Within DFT (PBEsol), Sc4TaN5 (No. 71) is found to have a lowest principal resistivity ρ_min at room temperature (phonon scattering only) of 21.20 uOhm cm, a resistivity anisotropy ρ_max/ρ_min of 3.10, a phonon-limited electrical resistivity at 77 K from the Ziman formula of 3.76 uOhm cm, a temperature coefficient of resistivity (TCR) due to electron-phonon scattering at room temperature of 0.424 % per K, a Drude transport lifetime τtr at room temperature of 7.3 fs and a DFT-PBEsol intraband plasma frequency of 4.68 eV.
Tm3Os (Pnma) was studied in DFT (PBEsol), where its lowest principal resistivity ρ_min at room temperature (phonon scattering only) equals 97.41 uOhm cm, its resistivity anisotropy ρ_max/ρ_min equals 1.06, its phonon-limited electrical resistivity at 77 K from the Ziman formula equals 21.87 uOhm cm, its temperature coefficient of resistivity (TCR) due to electron-phonon scattering at room temperature equals 0.342 % per K, its Drude transport lifetime τtr at room temperature equals 11.1 fs and its DFT-PBEsol intraband plasma frequency equals 2.08 eV.
BaRh5As3 (No. 63) was studied in DFT (PBEsol), where its lowest principal resistivity ρ_min at room temperature (phonon scattering only) equals 78.79 uOhm cm, its resistivity anisotropy ρ_max/ρ_min equals 1.55, its phonon-limited electrical resistivity at 77 K from the Ziman formula equals 17.26 uOhm cm, its temperature coefficient of resistivity (TCR) due to electron-phonon scattering at room temperature equals 0.358 % per K, its Drude transport lifetime τtr at room temperature equals 13.7 fs and its DFT-PBEsol intraband plasma frequency equals 1.87 eV.
NbVGeC (No. 186) (spin-orbit: if heavy) was studied in DFT (r2SCAN), where its lowest principal resistivity ρ_min at room temperature (phonon scattering only) equals 29.43 uOhm cm, its resistivity anisotropy ρ_max/ρ_min equals 1.05, its phonon-limited resistivity at 77 K from the Ziman formula (r2SCAN, including any spin-orbit correction) equals 2.84 uOhm cm, its d ln ρe-ph/dT at room temperature (r2SCAN, SOC-corrected where applicable) equals 0.429 % per K, its Drude relaxation time at room temperature (r2SCAN, with any spin-orbit correction) equals 9.3 fs and its plasma frequency ωp (r²SCAN, with any spin-orbit correction) equals 4.15 eV.
Within DFT (PBEsol), Ca2ScPt7P3 (No. 119) is found to have a lowest principal resistivity ρ_min at room temperature (phonon scattering only) of 40.71 uOhm cm, a resistivity anisotropy ρ_max/ρ_min of 2.98, a phonon-limited electrical resistivity at 77 K from the Ziman formula of 8.77 uOhm cm, a temperature coefficient of resistivity (TCR) due to electron-phonon scattering at room temperature of 0.367 % per K, a Drude transport lifetime τtr at room temperature of 14.9 fs and a DFT-PBEsol intraband plasma frequency of 2.51 eV.
CaPdGa (No. 62) was studied in DFT (r2SCAN), where its lowest principal resistivity ρ_min at room temperature (phonon scattering only) equals 25.12 uOhm cm.
ordered ZrGe1.5Si0.5 (No. 51) was studied in DFT (PBEsol), where its lowest principal resistivity ρ_min at room temperature (phonon scattering only) equals 15.55 uOhm cm, its resistivity anisotropy ρ_max/ρ_min equals 3.49, its phonon-limited electrical resistivity at 77 K from the Ziman formula equals 2.44 uOhm cm, its temperature coefficient of resistivity (TCR) due to electron-phonon scattering at room temperature equals 0.382 % per K, its Drude transport lifetime τtr at room temperature equals 17.7 fs and its DFT-PBEsol intraband plasma frequency equals 3.62 eV.
aluminum diboride (No. 191) was studied in DFT (PBEsol), where its lowest principal resistivity ρ_min at room temperature (phonon scattering only) equals 3.29 uOhm cm, its resistivity anisotropy ρ_max/ρ_min equals 1.16, its phonon-limited electrical resistivity at 77 K from the Ziman formula equals 0.10 uOhm cm, its temperature coefficient of resistivity (TCR) due to electron-phonon scattering at room temperature equals 0.553 % per K, its Drude transport lifetime τtr at room temperature equals 16.5 fs and its DFT-PBEsol intraband plasma frequency equals 9.06 eV.
Within DFT (PBEsol), HfZr3N4 (Pm-3m) is found to have a lowest principal resistivity ρ_min at room temperature (phonon scattering only) of 10.85 uOhm cm, a resistivity anisotropy ρ_max/ρ_min of 1.00, a phonon-limited electrical resistivity at 77 K from the Ziman formula of 0.99 uOhm cm, a temperature coefficient of resistivity (TCR) due to electron-phonon scattering at room temperature of 0.434 % per K, a Drude transport lifetime τtr at room temperature of 5.7 fs and a DFT-PBEsol intraband plasma frequency of 8.93 eV.
Ti2CdC MAX phase was studied in DFT (r2SCAN), where its lowest principal resistivity ρ_min at room temperature (phonon scattering only) equals 11.79 uOhm cm.
Within DFT (PBEsol), Ca2Pd2Ge (Fdd2) is found to have a lowest principal resistivity ρ_min at room temperature (phonon scattering only) of 37.29 uOhm cm, a resistivity anisotropy ρ_max/ρ_min of 4.22, a phonon-limited electrical resistivity at 77 K from the Ziman formula of 11.15 uOhm cm, a temperature coefficient of resistivity (TCR) due to electron-phonon scattering at room temperature of 0.350 % per K, a Drude transport lifetime τtr at room temperature of 19.0 fs and a DFT-PBEsol intraband plasma frequency of 2.10 eV.
Within DFT (PBEsol), L21 Ni2TiIn is found to have a lowest principal resistivity ρ_min at room temperature (phonon scattering only) of 61.64 uOhm cm, a resistivity anisotropy ρ_max/ρ_min of 1.00, a phonon-limited electrical resistivity at 77 K from the Ziman formula of 12.62 uOhm cm, a temperature coefficient of resistivity (TCR) due to electron-phonon scattering at room temperature of 0.347 % per K, a Drude transport lifetime τtr at room temperature of 5.6 fs and a DFT-PBEsol intraband plasma frequency of 3.78 eV.
Sc5GeSe5 (No. 12) was studied in DFT (r2SCAN), where its lowest principal resistivity ρ_min at room temperature (phonon scattering only) equals 25.44 uOhm cm.
Within DFT (PBEsol), ordered TiSn0.5Si1.5 (No. 59) is found to have a lowest principal resistivity ρ_min at room temperature (phonon scattering only) of 20.55 uOhm cm, a resistivity anisotropy ρ_max/ρ_min of 4.09, a phonon-limited electrical resistivity at 77 K from the Ziman formula of 2.75 uOhm cm, a temperature coefficient of resistivity (TCR) due to electron-phonon scattering at room temperature of 0.406 % per K, a Drude transport lifetime τtr at room temperature of 24.2 fs and a DFT-PBEsol intraband plasma frequency of 2.62 eV.
LaYZnAl3 (R3m) (spin-orbit: if heavy) was studied in DFT (r2SCAN), where its lowest principal resistivity ρ_min at room temperature (phonon scattering only) equals 39.94 uOhm cm, its resistivity anisotropy ρ_max/ρ_min equals 1.04, its phonon-limited resistivity at 77 K from the Ziman formula (r2SCAN, including any spin-orbit correction) equals 6.69 uOhm cm, its d ln ρe-ph/dT at room temperature (r2SCAN, SOC-corrected where applicable) equals 0.360 % per K, its Drude relaxation time at room temperature (r2SCAN, with any spin-orbit correction) equals 8.6 fs and its plasma frequency ωp (r²SCAN, with any spin-orbit correction) equals 3.75 eV.
Within DFT (PBEsol), Fe6BP (No. 11) is found to have a lowest principal resistivity ρ_min at room temperature (phonon scattering only) of 58.37 uOhm cm, a mean current spin polarization ⟨P⟩ (e-ph scattering only) of 75 %, a magnitude of the mean spin polarization P of the phonon-limited conductivity of 75 % and a highest spin polarisation of the phonon-limited conductivity along any direction of 86 %.
Within DFT (r2SCAN), Sc2AsS (R-3m) is found to have a lowest principal resistivity ρ_min at room temperature (phonon scattering only) of 17.14 uOhm cm.
Mg3Ag4 (I4/mmm) was studied in DFT (r2SCAN), where its lowest principal resistivity ρ_min at room temperature (phonon scattering only) equals 4.62 uOhm cm.
MgZr5Ru6 (No. 71) was studied in DFT (r2SCAN), where its lowest principal resistivity ρ_min at room temperature (phonon scattering only) equals 5.31 uOhm cm.
413 MAX phase AlTi4N3 was studied in DFT (PBEsol), where its lowest principal resistivity ρ_min at room temperature (phonon scattering only) equals 40.69 uOhm cm, its resistivity anisotropy ρ_max/ρ_min equals 1.08, its phonon-limited electrical resistivity at 77 K from the Ziman formula equals 2.35 uOhm cm, its temperature coefficient of resistivity (TCR) due to electron-phonon scattering at room temperature equals 0.470 % per K, its Drude transport lifetime τtr at room temperature equals 43.8 fs and its DFT-PBEsol intraband plasma frequency equals 1.62 eV.
Ba7LaRh3 (No. 8) was studied in DFT (r2SCAN), where its lowest principal resistivity ρ_min at room temperature (phonon scattering only) equals 46.09 uOhm cm.
rocksalt lanthanum monoxide (No. 225) was studied in DFT (PBEsol), where its lowest principal resistivity ρ_min at room temperature (phonon scattering only) equals 15.23 uOhm cm, its resistivity anisotropy ρ_max/ρ_min equals 1.00, its phonon-limited electrical resistivity at 77 K from the Ziman formula equals 1.96 uOhm cm, its temperature coefficient of resistivity (TCR) due to electron-phonon scattering at room temperature equals 0.384 % per K, its Drude transport lifetime τtr at room temperature equals 7.1 fs and its DFT-PBEsol intraband plasma frequency equals 6.72 eV.
Within DFT (r2SCAN), Nb2Rh5 (No. 65) (spin-orbit: if heavy) is found to have a lowest principal resistivity ρ_min at room temperature (phonon scattering only) of 14.25 uOhm cm, a resistivity anisotropy ρ_max/ρ_min of 3.56, a phonon-limited resistivity at 77 K from the Ziman formula (r2SCAN, including any spin-orbit correction) of 2.73 uOhm cm, a d ln ρe-ph/dT at room temperature (r2SCAN, SOC-corrected where applicable) of 0.369 % per K, a Drude relaxation time at room temperature (r2SCAN, with any spin-orbit correction) of 13.8 fs and a plasma frequency ωp (r²SCAN, with any spin-orbit correction) of 4.16 eV.
YZr2N3 (No. 139) was studied in DFT (r2SCAN), where its lowest principal resistivity ρ_min at room temperature (phonon scattering only) equals 21.14 uOhm cm.